Calculated properties

Compound & Case & Theory & Remark & Result \\
\hline
Mo diffusion along the coincidence interface of Ru(0001) with Si-terminated 3C-SiC(111) & 4:3 lattice match, 30° rotation, strains of 1.4% and 1.4% in SiC & PBEsol & the same calculation in r2SCAN missed its lab check; an idealized interface & diffusion activation energy along [2-1-10], including any defect formation 4.57 eV; diffusion activation energy along [01-10], including any defect formation 4.57 eV; activation energy in the easiest direction minus the bulk value -0.98 eV; difference between grain-boundary and bulk activation energies plus segregation energy (lowest-barrier direction) -1.45 eV \\
bulk diffusion of W in Ru & - & RPBE+D4 & the same calculation in r2SCAN missed its lab check & activation enthalpy of diffusion, including any defect formation enthalpy 5.72 eV \\
Mn diffusion in bulk bcc Mo & - & r2SCAN & this method missed its lab check & activation enthalpy of diffusion, including any defect formation enthalpy 4.36 eV \\
N diffusion along the coincidence interface of Cu(111) with N-terminated WC-type TaN(0001) & 4:3 lattice match, 30° rotation, strains of -0.6% and -0.6% in TaN & r2SCAN & this method missed its lab check; an idealized interface & diffusion activation energy along [-101], including any defect formation 1.13 eV; diffusion activation energy along [1-21], including any defect formation 1.13 eV; activation energy in the easiest direction minus the bulk value 0.05 eV; difference between grain-boundary and bulk activation energies plus segregation energy (lowest-barrier direction) -0.01 eV \\
Ag diffusion along the Σ11 (113)[1-10] symmetric tilt grain boundary in fcc Rh & - & PBEsol & the same calculation in r2SCAN missed its lab check & diffusion activation energy along [1-10], including any defect formation 2.74 eV; diffusion activation energy along [33-2], including any defect formation 3.62 eV; activation energy in the easiest direction minus the bulk value -1.09 eV; difference between grain-boundary and bulk activation energies plus segregation energy (lowest-barrier direction) -1.43 eV \\
Ti diffusion along the Σ5 (210)[001] symmetric tilt grain boundary in fcc Ir & - & r2SCAN & this method missed its lab check & diffusion activation energy along [001], including any defect formation 2.97 eV; diffusion activation energy along [1-20], including any defect formation 3.16 eV; activation energy in the easiest direction minus the bulk value -1.46 eV; difference between grain-boundary and bulk activation energies plus segregation energy (lowest-barrier direction) -1.58 eV \\
migration of boron in the plane of the coincidence interface between Ir(111) and the Ti-terminated (111) face of TiN & 16:13 lattice match, 13.9° rotation, strains of 0.8% and 0.8% in TiN & r2SCAN & this method missed its lab check; an idealized interface & diffusion activation energy along [-101], including any defect formation 2.33 eV; diffusion activation energy along [1-21], including any defect formation 2.33 eV; activation energy in the easiest direction minus the bulk value -0.07 eV; difference between grain-boundary and bulk activation energies plus segregation energy (lowest-barrier direction) -0.91 eV \\
interfacial diffusion of O at the Cu(111)/α-Al2O3(0001) coincidence interface with Al termination & 13:4 lattice match, 13.9° rotation, strains of -4.2% and -4.2% in Al2O3 & r2SCAN & this method missed its lab check; an idealized interface; the cell's two interfaces act on each other across the thin layer & diffusion activation energy along [-101], including any defect formation 2.02 eV; diffusion activation energy along [1-21], including any defect formation 2.02 eV; activation energy in the easiest direction minus the bulk value 1.42 eV; difference between grain-boundary and bulk activation energies plus segregation energy (lowest-barrier direction) -1.41 eV \\
Ni diffusion along the fcc Al Σ3[1-10](112) STGB & - & RPBE & the same calculation in r2SCAN missed its lab check; may depend on the cell's width & diffusion activation energy along [11-1], including any defect formation 1.29 eV; activation energy in the easiest direction minus the bulk value -0.74 eV; difference between grain-boundary and bulk activation energies plus segregation energy (lowest-barrier direction) -1.27 eV \\
C interface diffusion at the Cu(111) ∥ Ti(0001) CSL interface & 4:3 surface unit cells, twist angle 30°, in-plane strain in Ti of -0.6% and -0.6% & RPBE & the same calculation in r2SCAN missed its lab check; an idealized interface; the defect probably lies lower away from the interface & diffusion activation energy along [-101], including any defect formation 0.33 eV; diffusion activation energy along [1-21], including any defect formation 0.33 eV; activation energy in the easiest direction minus the bulk value -0.73 eV; difference between grain-boundary and bulk activation energies plus segregation energy (lowest-barrier direction) -2.88 eV \\
Mn diffusion along the coincidence interface of Cu(111) with bcc Ta(110) & 14:10 surface unit cells, twist angle 10.2°, in-plane strain in Ta of 3.1% and -2.7% & PBEsol & the same calculation in r2SCAN missed its lab check; an idealized interface; may depend on the cell's width & diffusion activation energy along [-101], including any defect formation 1.79 eV; diffusion activation energy along [1-21], including any defect formation 1.79 eV; activation energy in the easiest direction minus the bulk value -0.24 eV; difference between grain-boundary and bulk activation energies plus segregation energy (lowest-barrier direction) -0.43 eV \\